Within r²SCAN+U, LiCaCeCl6 [P-31c, No. 163] is found to have a quadrupole coupling size (Ca) of 0.080 MHz, a highest NQR line (Ca) of 0.017 MHz, a field gradient Vzz (Cl) of -4.47 ×10²¹ V/m², a field gradient's asymmetry (Cl) of 0.90, a quadrupole coupling size (Cl) of 8.82 MHz and a highest NQR line (Cl) of 4.98 MHz. La2OI3 [C2/m] was studied in r²SCAN+rVV10, where its electrons per atom (filled shells, La 5d) equals 1.5, its band centre from the valence band top (filled shells, La 5d) equals -3.62 eV, its electrons per atom (filled shells, La 4f) equals 0.2, its band centre from the valence band top (filled shells, La 4f) equals -3.19 eV, its electrons per atom (filled shells, O 2p) equals 4.7 and its band centre from the valence band top (filled shells, O 2p) equals -4.93 eV. Within r²SCAN+rVV10, C [P63/mmc] is found to have a states at the Fermi level of 0.013 per eV per atom. Within r2SCAN, La6ZnGe2S14 [P3, No. 143] is found to have a mean Bader charge (La) of 1.96 e, a mean Bader charge (Zn) of 0.97 e, a mean Bader charge (Ge) of 1.44 e and a mean Bader charge (S) of -1.11 e. Na6GeI8 [Fm-3m, No. 225] was studied in r²SCAN+rVV10, where its mean electron effective mass equals 0.55 m_e. RuB [I41md, No. 109] was studied in r2SCAN, where its plasma frequency equals 4.74 eV, its rms Fermi velocity equals 3.81 ×10⁵ m/s, its resistivity times mean free path equals 9.70 ×10⁻¹⁶ Ω m², its lowest plasma frequency equals 3.74 eV, its highest plasma frequency equals 5.17 eV and its resistivity times mean free path along best axis equals 9.47 ×10⁻¹⁶ Ω m². Within r²SCAN shifted to the HSE06 gap, Gd2UN4 [Pbam, No. 55] is found to have a refractive index at long wavelengths of 2.78, an electronic permittivity of 7.71, a refractive index at 589 nm of 2.98, a birefringence at long wavelengths of 0.055, a birefringence at 589 nm of 0.058 and an onset of direct absorption at 1 per μm of 2.80 eV. Within r²SCAN+rVV10, RbGaAl2Br8 [R-3, No. 148] is found to have an electrons per atom (filled shells, Br 4p) of 5.4 and a band centre from the valence band top (filled shells, Br 4p) of -1.96 eV.